* the gas-phase dissociation HfMe(NMe2)⁻ → HfMe⁻ + NMe2: ωB97M-V//ωB97X-D3(BJ) (remark: not checked against measurements; more diffuse functions might bind the anion more) dissociation energy D_0 4.05 eV
* α-quartz SiO2 (space group P3221), Mg_Si-B_Si pair, charge -1, C1 symmetry, local vibrational mode: the highest of 4: DFT-r2SCAN (remark: its lab check passed, but had no case like this) ¹¹B→¹⁰B isotope shift of the harmonic frequency for the defect's B atom 38.4 cm^-1, harmonic wavenumber shift Δν for ¹⁸O-for-¹⁶O substitution at one oxygen atom 1.36 Å from the defect's boron -13.3 cm^-1
* gaseous PH2Br, name: bromophosphine: CCSD(T)//ωB97X-D3(BJ) (remark: not checked against measurements) IP_ad 9.54 eV, adiabatic electron affinity 0.94 eV, negative-ion vertical detachment energy 2.36 eV
* gas-phase dissociative electron attachment e⁻ + MoO(NMe2)2 → MoO(NMe2) + NMe2⁻: B2GP-PLYP-D3(BJ)//ωB97X-D3(BJ) (remark: not checked against measurements) thermochemical onset at 0 K 3.04 eV
* gas-phase dissociative electron attachment e⁻ + MoO2Cl2(OMe2) → MoOCl2(OMe2) + O⁻: B2GP-PLYP-D3(BJ)//ωB97X-D3(BJ) (remark: not checked against measurements) thermochemical onset at 0 K 4.67 eV
* wurtzite AlN, B_Al center, spin magnetic moments of 1 and 0 μB in charge states +1 and 0, respectively: HISS (remark: this method missed its lab check) ε(+1/0) − E_v 1.15 eV, E_c − ε(+1/0) 5.47 eV
* low-density amorphous structure of InGaZnO4 at 5.24 grams per cubic centimetre, O atom (bonded to 1 In and 3 Zn; 3.08 Å from the defect) at an O vacancy (charge 0; the missing O was bonded to 1 In, 1 Ga and 1 Zn; nearest metals Ga at 1.4 Å, Zn at 1.8 Å, In at 2.2 Å, Zn at 3.0 Å and In at 3.5 Å): HSE06 on r²SCAN geometries (remark: such values missed their lab check; a learned potential made the glass) ¹⁷O quadrupole coupling constant (C_Q) 2.45 MHz
* the gas-phase dissociative electron attachment e⁻ + TiCl3(NMe2) → TiCl3 + NMe2⁻: ωB97M-V//ωB97X-D3(BJ) (remark: not checked against measurements) thermochemical onset at 0 K 2.43 eV
* beta-Si3N4, As_N center, N(6h) site, charge state 0, As displaced off-site on relaxation, defect density 1e20 cm⁻³, isotropic average: r²SCAN + T-matrix and Boltzmann transport (remark: this method missed its lab check; may not be converged in the phonon mesh; this method makes the pure crystal's conductivity far too high) increase in thermal resistivity at room temperature 8.7 m K/kW
* gas-phase dissociative electron attachment e⁻ + Mg(iPr-amd)2 → Mg(iPr-amd) + iPr-amd⁻, iPr-amd: N,N'-diisopropylacetamidinato: PBE0-D3(BJ)//ωB97X-D3(BJ) (remark: not checked against measurements) thermochemical onset at 0 K 2.64 eV
* *CH3C(CH)N → *CH3C(C)N + *H on the Al/Ni-terminated NiAl(110) facet: optB88-vdW//rev-vdW-DF2 (remark: the same calculation in rev-vdW-DF2 missed its lab check) reaction barrier measured from the adsorbed reactant 1.05 eV
* BCl3 adsorbed on a free monolayer of MoS2, coverage 0.72 per nm², intact: rev-vdW-DF2//r²SCAN+rVV10 (remark: not checked against measurements) electronic adsorption energy ΔE_ads, exothermic negative -0.35 eV
* bond scission of adsorbed CHCHCHCHCCHC that gives CCHCHCHCCHC* and H* on ruthenium (10-11): harmonic transition-state theory on optB88-vdW//rev-vdW-DF2 (remark: the same calculation in rev-vdW-DF2 missed its lab check on barriers) log10(k_f/s⁻¹) at 200 °C 11.0, log10(k_f/s⁻¹) at 300 °C 11.5, log10(k_f/s⁻¹) at 400 °C 11.8, log10 of the reverse rate constant in s⁻¹ at 300 °C, per site at unit coverages 5.7
* aqueous cleavage of the Si-N bond of Si(NH2)2(OH)-NHSiH3 (a cluster model of silicon nitride) by H2O2 (keeping its O-O bond), 3 added explicit waters, c(etchant) = 1 mol/L, along the associative path: ωB97M-V/C-PCM//B3LYP-D4 (remark: this method missed its lab check; the change with temperature is unreliable; ωB97M-V's Si-N barriers are far below those from measured etch rates) log10 of the reaction rate per bond in 1/s from the Eyring equation at 80 °C with 1 M etchant 2.0
* wurtzite GaN (space group P63mc), N_i-H_i pair, charge +1, C1 symmetry, local vibrational mode: the 2nd highest of 7, a bend or wag of H across its bond to N: HSE06 at r²SCAN's lattice harmonic wavenumber 1543 cm^-1
* gas-phase dissociative ionization e⁻ + Ir(MeCp)2 → Ir(MeCp) + MeCp⁺ + 2 e⁻: r²SCAN-D4//ωB97X-D3(BJ) (remark: not checked against measurements; a ground state's spin is unsure) thermochemical onset at 0 K 12.29 eV
* gaseous TiCl3(NHtBu), name: (tert-butylamido)trichlorotitanium: ωB97M-V without VV10//ωB97X-D3(BJ) dipole moment μ 4.02 D
* aqueous-phase scission of the Si–Si bond in SiH3-SiH3 (a molecular model of silicon) by HF, 3 added explicit waters, c(etchant) = 1 mol/L, along the associative path: PBE0-D3(BJ)/SMD//B3LYP-D4 (remark: this method missed its lab check) ΔG_RC relative to isolated reactants (T = 25 °C) 28.3 kJ mol⁻¹, Gibbs free energy of the intermediate (adduct) relative to the separated reactants at 25 °C 84.8 kJ mol⁻¹, G(TS2) − G(separated reactants) for Si–Si breaking with 2 H transfers at 25 °C 107.5 kJ mol⁻¹, G_rel of the product complex (25 °C, reference: infinitely separated reactants) -38.1 kJ mol⁻¹
* amorphous indium gallium zinc oxide with an atomic ratio of In:Ga:Zn = 2:1:1, Ga atom (bonded to 4 O; 3.37 Å from the defect) at an O vacancy (charge 0; the missing O was bonded to 2 Ga and 1 Zn; nearest metals Zn at 1.5 Å, Ga at 1.6 Å, Ga at 2.3 Å, Ga at 2.5 Å and Ga at 3.4 Å): HSE06 on r²SCAN geometries (remark: such values missed their lab check; a learned potential made the glass) ⁷¹Ga quadrupole coupling constant (C_Q) 11.6 MHz
* Si–O bond hydrolysis of the low-k SiCOH model cluster Si(CH3)2F-OSiH3 in liquid water, +3 explicit H2O, pure H2O, associative: ωB97M-V/C-PCM//B3LYP-D4 (remark: this method missed its lab check; in ωB97M-V/SMD it lies below a neighboring minimum, so is no barrier from that side) ΔG(TS2, Si–O cleavage + H transfer) vs. separated reactants at 25 °C 97.2 kJ mol⁻¹
* reaction Ni(CH2CHCH2)Cp(g) + 5 Al(CH3)3(g) → NiAl3(s) + 2 AlCp(g) + 13/2 C2H2(g) + 16 H2(g): ωB97M(2) with measured sublimation enthalpies and rev-vdW-DF2's formation energy of the solid (remark: the same calculation in ωB97M-V missed its lab check) ΔH_298K for the reaction 20.63 eV
* interstitial Al in amorphous W50Si20N30, initially placed in the largest voids and relaxed, averaged over sites: DFT-r2SCAN (remark: this method missed its lab check; a learned potential made the glass; the glass settled further at some sites; single hops understate the barrier to diffusion) smallest single-jump activation barrier 1.40 eV, dissolution energy at the saddle point of the lowest-barrier hop, relative to bulk Al 1.17 eV
* amorphous gallium zinc oxide with an atomic Ga:Zn ratio of 5:1, O atom (bonded to 3 Ga at 1.83 to 2.00 Å), quenched structure 1, no defects: DFT-r2SCAN (remark: such values missed their lab check; a learned potential made the glass) ¹⁷O quadrupole coupling constant (C_Q) 3.72 MHz, quadrupole asymmetry parameter η 0.73
* gas-phase ion-pair formation e⁻ + AlMe2(OtBu) → AlMe(OtBu)⁺ + CH3⁻ + e⁻: ωB97M-V//ωB97X-D3(BJ) (remark: not checked against measurements) thermochemical onset at 0 K 9.64 eV